Computed values

[HSE06] wurtzite GaN in P63mc, Ge on N's site, net spin 1 μB at charge 0 and 0 μB at charge -1 (remark: such values missed their lab check): FWHM at 0 K of the luminescence from electron capture by a centre of charge 0 = 0.40 eV, FWHM at 0 K of the luminescence from hole capture by a centre of charge -1 = 0.38 eV
[DD-r²SCAN] alpha-quartz SiO2 in P3221, F on O's site, net spin 1 μB at charge 0 and 0 μB at charge -1, in a metastable form at charge -1 (remark: one charge is never the lowest (negative U); such values missed their lab check): FWHM at 0 K of the luminescence from electron capture by a centre of charge 0 = 0.70 eV, FWHM at 0 K of the luminescence from hole capture by a centre of charge -1 = 0.71 eV
[DD-r²SCAN] monoclinic hafnium(IV) oxide in P2₁/c, monoclinic, Nb_Hf, spin magnetic moments of 0 and 1 μB in charge states +1 and 0, respectively (remark: the host also self-traps holes; such values missed their lab check): FWHM at 0 K of the luminescence from hole capture by a centre of charge 0 = 0.57 eV
[HSE06] β-trisilicon tetranitride in P6₃/m, hexagonal, Sb_N, on N bonded to 3 Si at 1.74 Å on average, magnetization 1 μB per cell at charge -3 and 0 μB per cell at charge -4 (remark: it has rearranged away from the named sites; one charge is never the lowest (negative U); an unsure charge correction; such values missed their lab check): FWHM at 0 K of the luminescence from hole capture by a centre of charge -4 = 0.46 eV
[HSE06] 4H-carborundum, In_Si, Si(h) site, total magnetization 1 μ_B (q = 0) and 0 μ_B (q = -1) (remark: such values missed their lab check): FWHM at 0 K of the luminescence from electron capture by a centre of charge 0 = 0.38 eV